formula & method & valence-band offset (TaVO5 minus InSe) [eV] & conduction-band offset (TaVO5 minus InSe) [eV] \\
\hline
orthorhombic TaVO5(010)/rhombohedral InSe(0001) interface & r2SCAN+rVV10 with HSE06 band edges & -3.40 & -1.02 \\